DFT results

Task: estimate the RPBE-D3//r2SCAN+rVV10 result for SiH2 adsorbed at the fluorinated (0001) face of α-Al2O3, 15.3 bridging F per square nanometre (coverage 0.73 per nm², reacted: SiH2F (with F from the surface, on Al)) (remark: not checked against measurements; other products may be lower).
Answer: reactive adsorption energy from the gas (negative if exothermic) -0.60 eV

Q: What does CCSD(T)//PBE0-D3(BJ) give for the gas-phase reaction AlH2(SH) → AlH2 + SH (remark: not checked against measurements)?
A: The bond dissociation enthalpy at 298 K is 402.2 kJ/mol.

Task: estimate the B2GP-PLYP-D3(BJ)//ωB97X-D3(BJ) result for the gas-phase dissociative ionization e⁻ + Zn(CF3) → Zn⁺ + CF3 + 2 e⁻ (remark: not checked against measurements).
Answer: thermochemical threshold energy at 0 K 9.94 eV

Q: What does r2SCAN+rVV10//rev-vdW-DF2 give for adsorbed CH3 on Ru(10-15) (remark: the same calculation in rev-vdW-DF2 missed its lab check on binding energies)?
A: The harmonic free energy of adsorption at 10 Pa (200 °C) is -1.41 eV, the harmonic free energy of adsorption at 10 Pa (300 °C) is -1.17 eV and the harmonic free energy of adsorption at 10 Pa (400 °C) is -0.94 eV.

Task: estimate the harmonic transition-state theory on rev-vdW-DF2 result for the reaction Ti(CH3)2* → Ti(CH2)(CH3)* + H* on Si-terminated TiSi(210) (axes b < c < a) (remark: this method missed its lab check on barriers).
Answer: log10 of the forward rate constant in s⁻¹ (200 °C) 3.3, log10 of the forward rate constant in s⁻¹ (300 °C) 5.1, log10 of the forward rate constant in s⁻¹ (400 °C) 6.3 and log10 of the backward rate constant in s⁻¹ (300 °C, per site at unit coverages) 7.7

Q: What does r2SCAN on HSE06 geometries give for the carbon interstitial in alpha-quartz SiO2 in P3221 (charge +1, spin 1/2, about C1 symmetry, nucleus: O with 2 Si at 1.58 to 1.63 Å, 3.67 Å from the atom with the most spin) (remark: a lower, rearranged state exists)?
A: The quadrupole coupling eQVzz/h of ¹⁷O is -4.53 MHz and the net spin on the atom (in its Voronoi cell) is 0.019 electrons.

Task: estimate the transition-state theory on rev-vdW-DF2//r2SCAN+rVV10 result for the reaction O-H* + MoO2Cl2 → O-MoOCl2(OH)* on amorphous HfO2 with 6.7×10¹⁴ OH/cm² (1.19 nm² slab cell, gas phase at 10 Pa) (remark: this method missed its lab check on sticking probabilities; a higher saddle may lie on the way; one patch of a glass that a learned potential made; with estimated vibrations).
Answer: log10 of the rate constant of the reaction from the adsorbed state in s⁻¹ (250 °C) 10.5

Task: estimate the HSE06 ΔSCF on r2SCAN geometries result for the O atom (of those within 4 Å) whose 1s level changes most at interstitial H (charge -1) in a-InGaZnO4 model prepared by cooling at 270 K/ps (remark: not checked against measurements; a learned potential made the glass; without the cell's charged background, about 0.2 eV higher per unit of positive charge; some sites aren't minima in HSE06; some sites include a lasting rearrangement of the glass; most sites probably have a lower form).
Answer: core-level O 1s binding-energy shift (relative to its element's mean in the defect-free film, mean over the 4 sites where it's bonded to 1 In, 1 Ga and 1 Zn) -0.19 eV and core-level O 1s binding-energy shift (relative to its element's mean in the defect-free film, mean over the 4 sites where it's bonded to 1 In, 1 Ga and 2 Zn) -0.34 eV

Task: estimate the LAK on r2SCAN geometries result for an O atom (bonded to 3 Ga; 3.52 Å from the defect) at an O vacancy holding two H (charge +2; as one H on metal and a hydroxyl; the missing O was bonded to 3 Ga; nearest metals Ga at 2.0 Å, Ga at 2.2 Å, Ga at 2.6 Å, Ga at 3.2 Å and Ga at 3.4 Å) in amorphous In-Ga oxide (In:Ga = 1:5) (remark: such values missed their lab check; a learned potential made the glass).
Answer: quadrupole coupling C_Q of ¹⁷O 5.09 MHz

Task: estimate the r2SCAN+rVV10 with PBEsol's Born charges and ε∞ result for perovskite CaTiO3 with 2 Ca replaced by La and 2 Ti by Sc in a supercell of 8 formula units (1 SQS cell, unstressed, sp. gr. P1, a_pc ≤ b_pc ≤ c_pc, monodomain, 0 K, const. strain) (remark: this method missed its lab check; the perovskite cell's tilts and polarity may come from its cation order; functionals disagree on how polar it is; the cell is polar, so this may be a frozen ferroelectric's response; r2SCAN+rVV10 overestimates undoped CaTiO3's permittivity).
Answer: mean static permittivity 139, static permittivity along a 280, static permittivity along b 80.8 and static permittivity along c 57.3

Task: estimate the rev-vdW-DF2 result for a single Cu adatom on 4H-SiC(0001), with one H on each top Si atom (remark: the same calculation in r2SCAN+rVV10 missed its lab check on barriers).
Answer: hopping diffusion barrier in the easiest direction 0.037 eV

Q: What does PBE0-D3(BJ) give for the gas-phase reaction Ir(C5Me5)(C2H4)2 → Ir(C2H4)2 + C5Me5?
A: The shortest Ir-C distance to the leaving ligand in the reactant is 2.175 Å, the longest Ir-C distance to the leaving ligand in the reactant is 2.250 Å, the total Wiberg-Mayer bond order to the leaving ligand is 1.24, the Bader charge on the leaving ligand in the reactant is -0.13 e and the electronic dissociation energy to unrelaxed fragments is 533 kJ/mol.

Q: What does GGA-PBEsol give for a random distribution of interstitial oxygen in TaSi2 in P6222 (concentration of 5.8 per 100 host sites) (remark: the interstitials may not be on their most stable site)?
A: The shortest distance from O to the nearest O is 2.32 Å, the shortest distance from O to the nearest Ta is 2.03 Å, the shortest distance from O to the nearest Si is 1.66 Å, the shortest distance from Ta to the nearest Ta is 2.96 Å, the shortest distance from Ta to the nearest Si is 2.47 Å and the shortest distance from Si to the nearest Si is 2.37 Å.

Task: estimate the transition-state theory on r2SCAN+rVV10 (no better than guessing on published processes) result for the initial uptake of methoxo(methyl)bis(methylcyclopentadienyl)hafnium after the inhibitor acetic acid (100 Pa; a full layer wherever it stays) on bare W(110) versus amorphous Si3N4 with 4.3 NH2 and 4.3 NH per nm² (precursor at 10 Pa) (remark: this method missed its lab check on sticking probabilities; first steps on ideal surfaces, not a film's selectivity; one patch of a glass that a learned potential made; the slab has a lower form; this approach missed its lab check on selectivity; uptake on Si3N4 may be too low; uptake on W(110) is rough).
Answer: log10 of the uptake rate on W(110) over that on Si3N4 (150 °C) -27.9, log10 of the uptake rate on W(110) over that on Si3N4 (250 °C) -22.5 and log10 of the uptake rate on W(110) over that on Si3N4 (350 °C) -18.7

Q: What does HSE06 (partly with r2SCAN force constants) + T-matrix and Boltzmann transport give for the lithium interstitial in c-Si (1E20 defects/cc, defect charge +1, free-carrier scattering off) (remark: the same calculation in r2SCAN missed its lab check on dopants that give free carriers)?
A: The lattice thermal conductivity at 300 K (free paths limited by boundaries to 20 nm) is 15.5 W/(m K), the lattice thermal conductivity at 300 K (free paths limited by boundaries to 100 nm) is 36.6 W/(m K) and the lattice thermal conductivity at 300 K (free paths limited by boundaries to 1000 nm) is 75.2 W/(m K).

Q: What does HSE06 on r2SCAN+rVV10 geometries give for Ca-substituted polar orthorhombic Hf0.5Zr0.5O2 with Ca on 3.12% of cation sites and 1.56% of the O sites vacant to compensate it ((001) epitaxial film, biaxial strain of 0%, alloy modelled by one Zr16Hf15CaO63 SQS, spatially uniform switching where the spacer layers turn polar and the polar layers turn into spacers)?
A: The computed band gap (at the transition state) is 5.5 eV.

Task: estimate the r²SCAN result for Y on Ta's site in rock-salt TaC in Fm-3m (remark: not checked against measurements).
Answer: relaxation volume 6.8 Å³, slope of the formation energy with tensile biaxial strain in the (001) plane -235 meV/% and slope of the formation energy with tensile strain under uniaxial stress along [100] -100 meV/%

Q: What does detailed balance with unit sticking on optB88-vdW//rev-vdW-DF2 give for SiCl2I2 on the Si-terminated (111) surface of CoSi2 (remark: the same calculation in rev-vdW-DF2 missed its lab check on binding energies)?
A: The log10 of the desorption rate constant in s⁻¹ (200 °C) is 10.5, the log10 of the desorption rate constant in s⁻¹ (300 °C) is 11.6 and the log10 of the desorption rate constant in s⁻¹ (400 °C) is 12.3.

Task: estimate the r²SCAN result for aluminum at a substitutional site in hcp Ti (remark: the same calculation in PBEsol missed its lab check).
Answer: relaxation volume -2.4 Å³, slope of the formation energy with tensile biaxial strain in the (001) plane 36 meV/% and slope of the formation energy with tensile strain under uniaxial stress along [100] 11 meV/%

Task: estimate the r2SCAN+rVV10 result for Sn(OtBu)4 adsorbed on bare Cu(111) (molecular adsorption, coverage 0.67 nm⁻²) (remark: this method missed its lab check; partly dissociated, with a bond stretched by over 18%; at best metastable, as a reacted form is lower in r2SCAN+rVV10).
Answer: adsorption energy (negative if bound) -2.29 eV

Q: What does PBE0-D3(BJ)//ωB97X-D3(BJ) give for IrOBr⁺ formation from gas-phase IrOBr2 (e⁻ + IrOBr2 → IrOBr⁺ + Br + 2e⁻) (remark: not checked against measurements)?
A: The thermochemical threshold energy at 0 K is 12.48 eV.

Task: estimate the r2SCAN+rVV10 result for the reaction Si-C + NH3 → Si-NH2 + H-C of one molecule with one Si-C bond in hydrogenated amorphous silicon carbonitride (SiCN:H) with 39% H (modelled as Si36N22C28H54) (at one 1.85 Å bond picked as typical, with the attacked Si bonded to 1 N and 3 C, and the leaving C to 1 H and 3 Si at angles of 104°, 111° and 116° to the bond, in the product) (remark: the glass is a bond-switching model; other bonds change too).
Answer: Bader charge of the attacked Si 2.89 e, Bader charge of the leaving C -1.34 e, Bader charge of the molecule's N -1.64 e and Bader charge of the transferred H -0.05 e

Task: estimate the PBEsol + Boltzmann transport with a constant relaxation time result for orthorhombic Mo2C (r2SCAN-relaxed structure, a < c < b) (remark: the same calculation in r2SCAN missed its lab check on Hall coefficients for a constant mean free path).
Answer: ordinary weak-field Hall coefficient at 295 K (negative if electron-like) (field along a) -3.40 ×10⁻¹⁰ m³/C, ordinary weak-field Hall coefficient at 295 K (negative if electron-like) (field along b) -0.004 ×10⁻¹⁰ m³/C, ordinary weak-field Hall coefficient at 295 K (negative if electron-like) (field along c) -2.67 ×10⁻¹⁰ m³/C and ordinary weak-field Hall coefficient at 295 K (negative if electron-like) (averaged over directions) -2.02 ×10⁻¹⁰ m³/C

Task: estimate the ωB97X-D3(BJ) result for gaseous Se(iPr)Cl (name: chloro(isopropyl)selenium).
Answer: Hirshfeld charge on the Se atom 0.10 e, Hirshfeld charge on the isopropyl ligand 0.00 e and Hirshfeld charge on the Cl atom -0.10 e